First-principles data

Compound; Space group; Case; Theory; Atomic volume [Å3/atom]
Nb4Zn3Al6Si3; Pmm2; +1% biaxial strain in the (010) plane; MACE-MPA-0 (machine-learned potential); 15.1
HfSi4C5; I-4m2, no. 119; -; PBE; 11.5